First-principles data

Cd3Zn2Te4Se (Cm) by r2SCAN => mean electron mass 0.10 m_e
CoSb2O3Br2 (P-1) by r2SCAN (remark: not the ground state) => largest spin moment on one atom 2.569 μB
Ag3Au5Ga6 (Amm2) by N12 (remark: doubtful: it includes the strain energy of another functional's geometry) => energy of formation -0.09 eV/atom
Zr2Ga (P63/mmc) by PBEsol => density of states within about 0.4 eV of the Fermi level 0.935 states/eV per atom
Zn8S6TeSe (Pm) by N12 => mean electron mass 0.18 m_e
Co2P2O7 (P21/c), (010) surface, 9.7 Å film by HSE06 (remark: not the ground state) => calculated band gap 4.51 eV
Ti6SiC2N2 (C2/m) by MS0 (remark: doubtful: it includes the strain energy of another functional's geometry) => energy of formation -0.96 eV/atom
ZrCuGe (P4/nmm), (001) face, 13.3 Å thick film by BEEF-vdW => calculated band gap 0.00 eV